DFT results

Task: estimate the HSE06 result for a S_O center in ScSrPO in Pmc21 (1 in 8).
Answer: substitution energy 2.8 eV

Q: What does PBEsol give for an In_Al center in Al2Ni3Sr in P6/mmm (1 in 12)?
A: The substitution energy is 0.8 eV.

Q: What does MACE-MPA-0 (machine-learned potential) give for Tl substituting for In (site 2 of 3) in In2GaAlSb4 in P-4m2 (1 in 8)?
A: The substitution energy is 0.5 eV.

Q: What does r2SCAN give for a Cd_In center (next to 1 P and 3 Sb) in Al3In2P3Sb2 in R3m (1 in 8)?
A: The substitution energy is 0.0 eV.

Task: estimate the PET-OMat-S (machine-learned potential) result for a Pb_Ga center (next to 1 In, 2 S and 1 Se) in a sheet of Ga3In3SSe5 (1 in 9).
Answer: substitution energy 1.1 eV

Task: estimate the OFR2 result for a vanadium-on-molybdenum substitution in Mo2Ta3 in I4/mmm (1 in 10) (remark: doubtful: it includes the strain energy of another functional's geometry).
Answer: substitution energy 0.5 eV

Task: estimate the PBEsol result for a Mn_Sb center (6-fold site) in YSb4Te7 in P-3m1 (1 in 12) (remark: doubtful: it includes the strain energy of another functional's geometry).
Answer: substitution energy -0.3 eV

Task: estimate the PBEsol result for Cd substituting for In in InAl4P2As3 in I-4m2 (1 in 5).
Answer: substitution energy 0.9 eV

Task: estimate the PET-OMat-S (machine-learned potential) result for a Ni_Au center in Au2Mg2Ba in I4/mmm (1 in 10).
Answer: substitution energy 1.6 eV

Task: estimate the r2SCAN result for Sb substituting for Se (site 2 of 3) in ZnIn2SSe3 in P1 (1 in 15).
Answer: substitution energy 2.0 eV

Q: What does r2SCAN+rVV10 give for a Cu_W center in hexagonal WSi2 (1 in 9)?
A: The substitution energy is 2.9 eV.

Q: What does PBEsol give for a Lu_Sc center in ZrSc2Ba3O9 in P-3m1 (1 in 4)?
A: The substitution energy is 0.3 eV.

Q: What does r2SCAN+rVV10 give for a Pb_Bi center (site 2 of 2) in InBi2ScO6 in R3 (1 in 8)?
A: The substitution energy is 1.1 eV.

Task: estimate the optB88-vdW result for an In_Zn center in NiZnLaGe2 in I-4m2 (1 in 5) (remark: doubtful: it includes the strain energy of another functional's geometry).
Answer: substitution energy 0.9 eV

Q: What does HSE06 give for Si substituting for Ge in ZrCuGe in I4/mmm (1 in 10)?
A: The substitution energy is -0.1 eV.

Q: What does r2SCAN+D3(BJ)+SOC give for Ag substituting for Sb in Hf4SbAs2P in P-6m2 (1 in 4) (remark: doubtful: it includes the strain energy of another functional's geometry)?
A: The substitution energy is 2.3 eV.